According to revPBE, a neutral Sr interstitial in SrAl4O7 in C2/c (24-atom cell, from the pure elements) (remark: doubtful: it includes the strain energy of another functional's geometry) has a defect formation enthalpy ΔH<sub>f</sub> of 2.1 eV.
According to r2SCAN+rVV10, a neutral O monovacancy (VO) (site 2 of 4) in CsInMoWO<sub>8</sub> in P3m1 (vs. pure elements, 36 atoms/cell) (remark: doubtful: it includes the strain energy of another functional's geometry) has a defect formation enthalpy ΔH<sub>f</sub> of 4.7 eV.
According to DFT (r2SCAN), a neutral In monovacancy (VIn) in ordered In<sub>0.5</sub>Ga<sub>0.5</sub>Te in P4/mmm (vs. pure elements, 32 atoms/cell) has a defect formation enthalpy ΔH<sub>f</sub> of 0.5 eV.
According to DFT (PBEsol), the neutral vacancy (VSe) in t-Se (vs. pure elements, 27 atoms/cell) (remark: doubtful) has a defect formation enthalpy ΔH<sub>f</sub> of 1.2 eV.
At the DFT (PBE) level, a neutral N vacancy (site 9 of 16) in Si2GeN4 in P1 (28-atom cell, from the pure elements) (remark: doubtful: it includes the strain energy of another functional's geometry) shows a defect formation enthalpy ΔH<sub>f</sub> of 3.7 eV.
At the MACE-MPA-0+D3(BJ) (machine-learned potential) level, a neutral Se vacancy (site 3 of 4) in Hf3TiS4Se4 in P3m1 (48-atom cell, from the pure elements) shows a defect formation enthalpy ΔH<sub>f</sub> of 2.1 eV.
According to SevenNet-l3i5 (machine-learned potential), a neutral O monovacancy (VO) (site 2 of 6) in MgCdSn<sub>2</sub>O<sub>6</sub> in Cm (vs. pure elements, 30 atoms/cell) has a defect formation enthalpy ΔH<sub>f</sub> of 3.7 eV.
According to PET-MAD-S 1.6 (machine-learned potential), a neutral S monovacancy (VS) (next to 4 N, 2 S, 2 Se and 5 Ta) in Ta<sub>4</sub>N<sub>4</sub>SeS<sub>3</sub> in I4mm (vs. pure elements, 24 atoms/cell) has a defect formation enthalpy ΔH<sub>f</sub> of 0.7 eV.
According to PET-OMat-S (machine-learned potential), a neutral S-on-Se antisite defect (SSe) (site 4 of 6) in ordered GaSe<sub>0.75</sub>S<sub>0.25</sub> in P3m1 (vs. pure elements, 48 atoms/cell) (remark: doubtful: it includes the strain energy of another functional's geometry) has a defect formation enthalpy ΔH<sub>f</sub> of -0.2 eV.
According to DFT (r2SCAN), a neutral W monovacancy (VW) in TaWS<sub>3</sub>Se in P3m1 (vs. pure elements, 24 atoms/cell) (remark: doubtful: it includes the strain energy of another functional's geometry) has a defect formation enthalpy ΔH<sub>f</sub> of 5.3 eV.
According to revTPSS, a neutral Ru monovacancy (VRu) in CsCl-type TiRu (supercell size: 32 atoms, chemical potential limit: Ti-rich) (remark: doubtful: it includes the strain energy of another functional's geometry) has a defect formation enthalpy ΔH<sub>f</sub> of 1.7 eV.
According to DFT (LDA), a neutral As vacancy in In4N2PAs in I-42m (32-atom cell, from the pure elements) (remark: doubtful: it includes the strain energy of another functional's geometry) has a defect formation enthalpy ΔH<sub>f</sub> of 1.6 eV.
According to PBE+D3(BJ), a neutral Te monovacancy (VTe) (site 1 of 4) in Sb<sub>2</sub>SeTe<sub>2</sub> in P1 (vs. pure elements, 30 atoms/cell) has a defect formation enthalpy ΔH<sub>f</sub> of 1.5 eV.
According to LAK, a neutral O monovacancy (VO) (site 2 of 4) in ordered Si<sub>0.75</sub>Ge<sub>0.25</sub>O<sub>2</sub> in C2 (vs. pure elements, 24 atoms/cell) (remark: doubtful: it includes the strain energy of another functional's geometry) has a defect formation enthalpy ΔH<sub>f</sub> of 5.5 eV.
At the DFT (LDA) level, a neutral In monovacancy (VIn) in ordered In<sub>0.5</sub>Ga<sub>0.5</sub>S in R3m (vs. pure elements, 28 atoms/cell) (remark: doubtful: it includes the strain energy of another functional's geometry) shows a defect formation enthalpy ΔH<sub>f</sub> of 2.8 eV.
At the r2SCAN+rVV10 level, a neutral O monovacancy (VO) (next to 1 Zr) in Pb<sub>2</sub>ZrTiO<sub>6</sub> in P4mm (vs. pure elements, 30 atoms/cell) shows a defect formation enthalpy ΔH<sub>f</sub> of 5.6 eV.